Calculated properties

trigonal SiNb2N3 [P-3m1]; GGA-PBE; ρ_calc 7.230 g/cm³; mean NN distance 2.061 angstrom; cell length a 2.859 angstrom; c lattice constant 8.305 angstrom; avg. NN distance at the Si site (6 neighbors) 1.942 angstrom